Calculated properties

NbCu2CoAl2 in Pmma by TM => electronic DOS in a window of about ±0.4 eV centered on the Fermi energy 0.572 states/eV per atom
AsSb in Fm3̄m by HSE06+D3(BJ) (remark: doubtful: it includes the strain energy of another functional's geometry) => E − E(C2/m) 30.54 meV/atom
YCo2As2 in I4/mmm by DFT-r2SCAN => wavenumber of the lowest-lying optical phonon at the Brillouin zone centre (negative if imaginary) 129.6 cm^-1
stannic oxide in P6₂22 by rev-vdW-DF2 => computed energy gap 1.73 eV; vs experiment: SnO2 (tetragonal): band gap = 3.6 eV (bulk value)
Hf₂Co₆B in Fm3̄m by DFT-r2SCAN => cell parameter a 7.476 Å, mass density 11.47 g/cm³, average nearest-neighbor distance 2.104 Å
NbRu₂Ni in P4/mmm, under biaxial strain of -3.6% in the (100) plane by DFT-PBEsol => electronic DOS in a window of about ±0.2 eV centered on the Fermi energy 0.835 states/eV per atom, mean Fermi velocity ⟨vF⟩ 4.218 10⁵ m/s, strain energy Es 53.28 meV/atom, average of the two in-plane principal stresses (tension taken as positive) -18.36 GPa
KTaO₂ in R3m by DFT-HSE06 => computed lowest direct bandgap 2.487 eV
LiSr₂CuO₄ in P4/mmm by DFT-PBEsol => cell parameter a 5.515 Å, length of lattice vector c 3.409 Å, mass density 4.961 g/cm³, average nearest-neighbor distance 2.067 Å
CdInSbS in R3m by DFT-r2SCAN => atomic volume 30.3 Å³/atom
Hf5TaSiC3 in P3m1 by DFT-PBEsol => atomic volume 15.6 Å³/atom
Ru₃Ir₂Ni₂ in R3̄m, under biaxial strain of -1% in the (101̄0) plane by DFT-HSE06 => computed energy gap 0.00 eV
Zr3Pd2Si3 in Cmcm by PET-OMat-S (machine-learned potential) => atomic volume 17.0 Å³/atom
B2 ScAu by PET-OMAD-S (machine-learned potential) (remark: without LO-TO splitting) => ω_max(Γ) 150 cm^-1
TiNbMoAl₂ in P1̄, +2% strain applied along the [001] axis by DFT-r2SCAN => cell parameter a 5.254 Å, unit-cell parameter b 5.257 Å, length of lattice vector c 7.044 Å, mass density 5.951 g/cm³, average nearest-neighbor distance 2.664 Å, shortest Al–X distance (X in the first shell) 2.635 Å
C₂H₉N₄O₄As in Cc, at 1.5 gigapascals by PET-MAD-S 1.6+D3(BJ) (machine-learned potential) => atomic volume 8.4 Å³/atom
In₃Ga₂AlP₆ in Pm, at 6 gigapascals by DFT-r2SCAN => longest In–neighbour distance in the first coordination sphere 2.513 Å, volume change -6.447 %
W₃VSe₈ in P6̄m2, under biaxial strain of -0.8% in the (101̄0) plane by rev-vdW-DF2 => atomic volume 20.3 Å³/atom
orthorhombic tridymite (silicon dioxide) in C222₁ by DFT-HSE06 => conduction-band effective mass 0.57 m_e; vs experiment: SiO2 (amorphous): electron mass = 0.5 m_e (film, tunnelling effective mass, thermally grown thin oxide, Fowler-Nordheim tunnelling)
Ta₄Re in I4/m by DFT-r2SCAN => electronic DOS in a window of about ±0.2 eV centered on the Fermi energy 0.768 states/eV per atom
NaSr2Fe2N3 in C2/c, -4.5% uniaxial strain along [100] by DFT-HSE06 => computed lowest direct bandgap 1.803 eV, maximum site-projected spin moment 3.050 μ_B
HfV2NiSi2 in R-3m by DFT-r2SCAN => atomic volume 16.3 Å³/atom
CoNi₂Rh₃Al₆ in Pm by DFT-PBEsol => atomic volume 12.4 Å³/atom
C₁₈H₁₂Br₄ in P1̄ by PET-MAD-S 1.6+D3(BJ) (machine-learned potential) => bulk modulus B0 10 GPa
strontium dioxide in Pnma, ε_biax = +1.5% in the (010) plane, all other strains zero by DFT-HSE06 => computed energy gap 4.39 eV
Mo3Au5 in Pmm2 by DFT-HSE06 => heat of formation 0.21 eV/atom
TaCoSi in R3̄m by DFT-HSE06 => heat of formation -0.06 eV/atom
C22H14N2 in P21/c, at 6 GPa by DFT (LDA) => computed energy gap 1.79 eV
Mg₂MnCl₆ in C2/m, ferromagnetic order by rMS-RPBEl => net magnetization 0.56 Bohr magnetons per atom
Ti₃VS₃Se₅ in P3m1, fixed Mo₃VS₃Se₅ cell by PBEsol+DMFT => long-time d-shell moment in the paramagnet (maximum over sites) 0.538 μ_B, largest instantaneous d-shell magnetic moment 1.849 μ_B, m*/m_band 1.333
Y₃GaO in Pm3̄m by DFT-HSE06 => computed energy gap 0.00 eV
ZrNbSe4 in P2/m by r2SCAN+rVV10 => heat of formation -1.23 eV/atom
Ba3SeO6 in R-3 by DFT-HSE06 => heat of formation -2.11 eV/atom